orthorhombic MnNi$_2$Ge (No. 63)
functional: r2SCAN meta-GGA
nearest-neighbour Ni–Ge distance: 2.34 angstrom
nearest-neighbour Ni–Mn distance: 2.58 angstrom

SrBi2Te4 (Cmcm)
functional: r2SCAN+rVV10
nearest-neighbour Bi–Te distance: 3.04 angstrom
nearest-neighbour Sr–Te distance: 3.24 angstrom

tetragonal AlPdLaN (No. 129)
functional: r2SCAN meta-GGA
nearest-neighbour Al–N distance: 1.87 angstrom
nearest-neighbour La–N distance: 2.39 angstrom
nearest-neighbour Pd–Al distance: 2.47 angstrom

orthorhombic Sn$_5$Ni$_6$Y$_3$ (No. 71)
functional: r2SCAN meta-GGA
nearest-neighbour Ni–Sn distance: 2.53 angstrom
nearest-neighbour Y–Ni distance: 2.90 angstrom

rhombohedral Zn$_2$Co$_3$V$_2$ (No. 166)
functional: r2SCAN meta-GGA
nearest-neighbour V–Co distance: 2.29 angstrom
nearest-neighbour Co–Zn distance: 2.47 angstrom

orthorhombic InAg$_5$Sr$_6$ (No. 71)
functional: r2SCAN meta-GGA
nearest-neighbour Sr–Ag distance: 3.36 angstrom
nearest-neighbour Sr–In distance: 3.42 angstrom

Zr2V3Ni (P63/mmc)
functional: r2SCAN meta-GGA
shortest V–V bond length: 2.49 angstrom
nearest-neighbour V–Ni distance: 2.61 angstrom
nearest-neighbour Zr–Ni distance: 2.97 angstrom

orthorhombic Rh$_3$Nb$_{12}$Ta (No. 47)
functional: r2SCAN meta-GGA
shortest Nb–Nb bond length: 2.50 angstrom
nearest-neighbour Nb–Rh distance: 2.87 angstrom
nearest-neighbour Ta–Nb distance: 2.90 angstrom